Calculated properties

| crystal | space group | functional | remark | mixing energy relative to Ag3TlTiS4 and Au3TlTiS4 in the P-43m structure [meV atom⁻¹] |
|---|---|---|---|---|
| Ag1 Au2 S4 Ti1 Tl1 | P-42m | vdW-DF-cx | doubtful: the cell and its end members may not have kept one structure | 0.437 |
| Ag2 Au1 S4 Ti1 Tl1 | P-42m | PET-OMat-S (machine-learned potential) | doubtful: the cell and its end members may not have kept one structure | -1.563 |